Task: estimate the PBEsol result for a (010) slab of SrZn2Si2 (Imm2) (slab thickness = 6.6 Å).
Answer: theoretical band gap 0.00 eV

Task: estimate the HSEsol result for a (11-20) slab of delafossite AgInO2 (slab thickness = 6.6 Å).
Answer: electron affinity 4.19 eV

Q: What does PBEsol give for AgTeSe2 (I4/mmm)?
A: The volume is 22.5 Å³ per atom.

Task: estimate the LDA result for a Ga_Ge center in TiGeC2 (P63mc) (1 out of 8).
Answer: lattice constant a 3.239 Å, lattice constant c 10.83 Å and change in volume per atom 0.498 %

Task: estimate the PBEsol result for Cu substituting for Mg (6-fold site) in alpha-Mg3Bi2 (P-3m1) (1 in 18) (remark: doubtful).
Answer: substitution energy 1.98 eV

Q: What does PBEsol give for a Vac_P (q = 0) center (site 1 of 5) in Ga2Al3P5 (Cm) (simulation box of 30 atoms)?
A: The theoretical widest gap near the Fermi level is 0.831 eV and the theoretical gap between filled and empty levels is 0.000 eV.

Q: What does PBEsol give for the (11-20) surface of InGaSb2 (P3m1) (11.1 Å film)?
A: The ionization potential is 4.69 eV.

Task: estimate the SevenNet-l3i5 (machine-learned potential) result for a Vac_Mg (q = 0) center in Mg3ZnO4 (Pm-3m) (vs. pure elements, 32 atoms/cell).
Answer: defect formation energy 7.02 eV

Task: estimate the r2SCAN result for a H_i (q = 0) center in ScInAlN3 (P3m1) (vs. pure elements, 24 atoms/cell) (remark: doubtful: it includes the strain energy of another functional's geometry).
Answer: defect formation energy 2.11 eV

Q: What does PBEsol give for an Al_In (q = 0) center in Ga2AlInO6 (R3) (simulation box of 40 atoms)?
A: The theoretical widest gap near the Fermi level is 2.679 eV and the theoretical gap between filled and empty levels is 2.679 eV.

Q: What does PET-MAD-S 1.6 (machine-learned potential) give for a Vac_Si (q = 0) center (site 5 of 6) in Ge4Si3 (Cm) (42-atom host supercell, Ge-rich regime)?
A: The defect formation energy is 2.90 eV.

Q: What does PBEsol give for a (010) slab of PtPdSi2 (P21/m) (slab thickness = 3.6 Å)?
A: The surface energy is 1.44 J/m².

Q: What does PBEsol give for NiCu5 (Cmmm)?
A: The density of states within about 0.2 eV of the Fermi level is 0.378 states/eV per atom.

Q: What does optB88-vdW give for a (11-20) slab of hexagonal MoP (slab thickness = 6.4 Å) (remark: doubtful: it includes the strain energy of another functional's geometry)?
A: The surface energy is 2.53 J/m².

Q: What does PBEsol give for a (11-20) slab of AlGaP2 (P3m1) (slab thickness = 7.8 Å)?
A: The electron affinity is 3.89 eV.

Q: What does PET-OMat-S (machine-learned potential) give for NbMn (R-3m)?
A: The elastic constant C44 is 29.07 GPa, the Poisson's ratio (Hill average) is 0.434, the longitudinal speed of sound in a polycrystal is 5.256 km/s, the transverse speed of sound in a polycrystal is 1.796 km/s and the elastic Debye temperature is 246.8 K.